Calculated properties

When a Ga atom (with a share of the trapped electrons; neighbours O at 1.87, 1.92 and 1.93 Å; nearest metal Zn at 2.34 Å; 3.14 Å from the defect) at interstitial H (charge -1; as a hydroxyl; nearest metals In at 2.5 Å, Ga at 2.6 Å, In at 2.8 Å, In at 2.8 Å and Zn at 2.9 Å) in low-density amorphous InGaZnO₄ (5.53 g/cm³) is calculated with LAK ΔSCF on r²SCAN geometries (remark: not checked against measurements; a learned potential made the glass; it may ionize in a larger cell; metals trap two of the electrons, and in HSE06 such forms are almost never as stable as charge +1; without the cell's charged background, about 0.2 eV higher per unit of positive charge), the Ga 2p core-level shift (CLS) from the mean Ga binding energy in the pristine film is -0.80 eV.
When the reaction [C11H19O2]* + MoCl5 → Cl* + [C11H19O2]MoCl4 at a full inhibitor layer of 2,2,6,6-tetramethyl-3,5-heptanedione (enol) (bound by Hthd + OH* → C11H19O2* + H2O; 1.4 per nm²) on a-SiO₂ with an OH site density of 4.1 sites/nm² (1.45 nm² periodic slab, gas held at 10 Pa) is calculated with transition-state theory on HSE06-D3(BJ)//r²SCAN+rVV10 (remark: not checked against measurements; from a constrained structure, not a true saddle; one patch of a glass that a learned potential made; the final products' energy is unknown; the reference layer relaxed to a lower form; the slab has a lower form; with estimated vibrations), the log10 of net reaction events per site per second at 250 °C, disregarding competing reactions is -33.4, the log10 of net reaction events per site per second at 400 °C, disregarding competing reactions is -26.4 and the log10 of net reaction events per site per second at 550 °C, disregarding competing reactions is -21.8.